Simulation summary

formula, case, method, remark, result
InGaZnO₄ in the amorphous state, "In atom (neighbours O at 2.05, 2.09, 2.36 and 2.43 Å; H at 1.69 Å; nearest metal Ga at 3.12 Å; 1.69 Å from the defect) at an O vacancy holding two H (charge 0; as two H on metals; the missing O was bonded to 2 In and 1 Ga; nearest metals In at 2.0 Å, Ga at 2.0 Å, In at 2.9 Å, Ga at 3.6 Å and Ga at 3.9 Å)", HSE06 on r2SCAN geometries, "such values missed their lab check, which had only other elements; a learned potential made the glass; includes a lasting rearrangement of the glass", quadrupole coupling C_Q of ¹¹⁵In -597 MHz; field-gradient asymmetry η 0.53
W ad-cluster of 5 atoms on Cu(100), unreacted with the surface, r2SCAN+rVV10, this method missed its lab check; rests on an intact structure that is metastable against reacting with the surface, energy of the heaped or upright form less the flat-lying form -0.94 eV